Simulation summary

1. intermetallic Pd2Al3 (P-3m1, #164), Al–vacancy pair on the Pd sublattice: PBEsol + transition-state theory with r²SCAN vibrations (remark: the same calculation in r2SCAN missed its lab check on diffusion in compounds; a lower path may exist) log10 Dd ∥ c (defect diffusivity in cm²/s, T = 300 °C) -23.6
2. Al3Hf (I4/mmm), Al on Hf's site paired with one Hf vacancy, D022 structure: PBEsol + transition-state theory with r²SCAN vibrations (remark: the same calculation in r2SCAN missed its lab check on diffusion in compounds; its lowest form is 2 × Hf vacancy plus Al interstitial) log₁₀(Dd / cm² s⁻¹) of the defect itself at 300 °C, perpendicular to the c axis -26.9
3. Ti(ads) on the FeB-type TiSi(001) surface (Si/Ti termination), non-reconstructed surface, lowest-γ termination: r²SCAN + transition-state theory with r²SCAN vibrations (remark: this method missed its lab check on pure metals' adatoms; its lowest form is Ti on Si's site plus Si adatom; a lower path may exist; may include the magnetism of the slab's underside; uses lower magnetic states in which it wasn't relaxed; this ideal face wouldn't be stable in equilibrium) log10 D of the defect itself, not weighted by its concentration, in cm²/s at 300 °C across [010] -22.0, base-10 logarithm of the surface mass-transport coefficient δD in cm³ s⁻¹ across [010] at 100 °C, stoichiometric material -60.7, base-10 logarithm of the surface mass-transport coefficient δD in cm³ s⁻¹ across [010] at 300 °C, stoichiometric material -42.6, base-10 logarithm of the surface mass-transport coefficient δD in cm³ s⁻¹ across [010] at 400 °C, stoichiometric material -37.5
4. isolated surface vacancy on fcc-Cu(100), bulk-terminated surface: PBEsol + transition-state theory with r²SCAN vibrations (remark: the same calculation in r2SCAN missed its lab check on pure metals' adatoms) log10 of the single-defect diffusivity in cm² s⁻¹ at 300 °C -6.2, log10 of the surface-layer thickness times mass-transport surface diffusivity, δD_s, in cm³/s at 100 °C -24.8, log10 of the surface-layer thickness times mass-transport surface diffusivity, δD_s, in cm³/s at 300 °C -19.5, log10 of the surface-layer thickness times mass-transport surface diffusivity, δD_s, in cm³/s at 400 °C -18.0
5. Ru adatom on the (0001) surface of hcp Ru, bulk-terminated surface: PBEsol + transition-state theory with r²SCAN vibrations (remark: the same calculation in r2SCAN missed its lab check) log10 of the single-defect diffusivity in cm² s⁻¹ at 300 °C -7.9, log10 of the surface-layer thickness times mass-transport surface diffusivity, δD_s, in cm³/s at 100 °C -39.2, log10 of the surface-layer thickness times mass-transport surface diffusivity, δD_s, in cm³/s at 300 °C -29.0, log10 of the surface-layer thickness times mass-transport surface diffusivity, δD_s, in cm³/s at 400 °C -26.2
6. intermetallic PdAl (P213, #198), Al–vacancy pair on the Pd sublattice: PBEsol + transition-state theory with r²SCAN vibrations (remark: the same calculation in r2SCAN missed its lab check on diffusion in compounds) base-10 logarithm of the defect diffusivity in cm²/s at 300 °C -20.9
7. ZrAl (Cmcm), Zr on Al's site paired with one Al vacancy: PBEsol + transition-state theory with r²SCAN vibrations (remark: the same calculation in r2SCAN missed its lab check on diffusion in compounds) log10 Dd ∥ c (defect diffusivity in cm²/s, T = 300 °C) -11.1
8. vacant Si site on the Si-terminated (112) facet of LaSi2 (structure type ThSi2), non-reconstructed surface, lowest-γ termination: r²SCAN + transition-state theory with r²SCAN vibrations (remark: this method missed its lab check on pure metals' adatoms; a lower path may exist; this ideal face wouldn't be stable in equilibrium) log10 of the [-110]-direction defect diffusion coefficient in cm²/s at 300 °C -30.6, lg(δD) for surface mass transport parallel to [-110], δD in cm³/s, T = 100 °C, stoichiometric crystal -67.5, lg(δD) for surface mass transport parallel to [-110], δD in cm³/s, T = 300 °C, stoichiometric crystal -47.0, lg(δD) for surface mass transport parallel to [-110], δD in cm³/s, T = 400 °C, stoichiometric crystal -41.3
9. vacant Si site on the Si-terminated (210) facet of RuSi (structure type CsCl), non-reconstructed surface, lowest-γ termination: RPBE + transition-state theory with r²SCAN vibrations (remark: the same calculation in r2SCAN missed its lab check on pure metals' adatoms; this ideal face wouldn't be stable in equilibrium) log10 D of the defect itself, not weighted by its concentration, in cm²/s at 300 °C across [001] -18.9, base-10 logarithm of the surface mass-transport coefficient δD in cm³ s⁻¹ across [001] at 100 °C, stoichiometric material -40.4, base-10 logarithm of the surface mass-transport coefficient δD in cm³ s⁻¹ across [001] at 300 °C, stoichiometric material -29.4, base-10 logarithm of the surface mass-transport coefficient δD in cm³ s⁻¹ across [001] at 400 °C, stoichiometric material -26.4
10. Li atom adsorbed on the Al/Li-terminated (111) surface of L1_2 Al3Li, topmost atoms moved to the most favorable positions found, as-cut periodicity retained: PBEsol + transition-state theory with r²SCAN vibrations (remark: the same calculation in r2SCAN missed its lab check on pure metals' adatoms; this form of the face wouldn't be stable in equilibrium) log10 of the [10-1]-direction defect diffusion coefficient in cm²/s at 300 °C -4.3
11. vacant Ti site at the Si-terminated (111) surface of C54-phase TiSi2, ideal cut, with a the shortest axis and c the longest: PBEsol + transition-state theory with r²SCAN vibrations (remark: the same calculation in r2SCAN missed its lab check on pure metals' adatoms; a lower path may exist; another, rearranged cut of this plane is lower) log10 of the [-110]-direction defect diffusion coefficient in cm²/s at 300 °C -24.5, lg(δD) for surface mass transport parallel to [-110], δD in cm³/s, T = 100 °C, stoichiometric crystal -59.7, lg(δD) for surface mass transport parallel to [-110], δD in cm³/s, T = 300 °C, stoichiometric crystal -41.2, lg(δD) for surface mass transport parallel to [-110], δD in cm³/s, T = 400 °C, stoichiometric crystal -36.1
12. rhodium silicide (RhSi) (P213, #198), rhodium vacancy defect (Vac_Rh): r²SCAN + transition-state theory with r²SCAN vibrations (remark: this method missed its lab check on diffusion in compounds) base-10 logarithm of the defect diffusivity in cm²/s at 300 °C -24.9